At the r2SCAN+rVV10 level, a cluster of 3 Pd atoms on the clean rutile TiO₂(110) surface (lowest-energy geometry found, no chemical reaction with the support) (remark: this method missed its lab check; this method wrongly makes the bulk metal magnetic; depends on the slab's thickness) shows an energy per atom relative to the bulk metal of 1.77 eV.

At the r2SCAN+rVV10 level, a 6-atom Al cluster on β-Si₃N₄(101̄0) with 4.5 NH₂ and 4.5 NH per nm² (lowest-energy geometry found, no chemical reaction with the support) (remark: this method missed its lab check) shows an energy per atom relative to the bulk metal of 1.19 eV, a binding energy per atom against free atoms (positive if bound) of 2.55 eV, an energy to split into adsorbed clusters of 4 and 2 atoms of 1.90 eV and an energy to split into adsorbed clusters of 3 and 3 atoms of 1.72 eV.

At the RPBE level, a 5-atom Al cluster on bare C54-TiSi2(001) (lowest form found, unreacted with the surface) (remark: the same calculation in r2SCAN+rVV10 missed its lab check; the thin slab distorts; the surface is metastable, as it has a lower form) shows an energy per atom relative to the bulk metal of 0.00 eV, a binding energy per atom against free atoms (positive if bound) of 3.16 eV and an energy to split into adsorbed clusters of 3 and 2 atoms of 0.26 eV.

At the GGA-PBEsol level, a 3-atom Re cluster on Si(100)-(2×1), with one H on each dimer atom (lowest form found, including any reaction with the surface) (remark: the same calculation in r2SCAN+rVV10 missed its lab check; may include a change of the surface itself; an atom lies within the surface; it reacts with the surface, and a lower structure may well be missing) shows an energy per atom relative to the bulk metal of 2.03 eV and a binding energy per atom against free atoms (positive if bound) of 6.76 eV.

At the r2SCAN+rVV10 level, Mo_5/IrO₂(110) (clean surface) (lowest-energy geometry found, no chemical reaction with the support) (remark: this method missed its lab check; rests on an intact structure that is metastable against reacting with the surface; the thin slab distorts) shows an energy per atom relative to the bulk metal of 0.67 eV, a binding energy per atom against free atoms (positive if bound) of 5.32 eV and an energy to split into adsorbed clusters of 3 and 2 atoms of -0.54 eV.

According to RPBE, a 2-atom Mo cluster on Mo(110), with half a layer of O in threefold hollows (2×1) (minimum-energy geometry found, adsorbate–surface reaction allowed) (remark: the same calculation in r2SCAN+rVV10 missed its lab check; it reacts with the surface, and a lower structure may well be missing) has an energy per atom relative to the bulk metal of 0.91 eV.

According to r2SCAN+rVV10, a 5-atom Nb cluster on bare GaN(10-10) (lowest form found, unreacted with the surface) (remark: this method missed its lab check; a larger cell may hold a lower, longer shape) has an energy per atom relative to the bulk metal of 1.45 eV and a binding energy per atom against free atoms (positive if bound) of 5.31 eV.